{"formula": "Al at the Σ9 (221)[1-10] symmetric tilt grain boundary in fcc Ir", "case": "with 1.13 solute atoms per square nanometre", "xc": "RPBE", "remark": "the same calculation in r2SCAN missed its lab check", "E_seg at the most stable site (reference: most stable site in bulk Ir, negative = bound) [eV]": -0.13}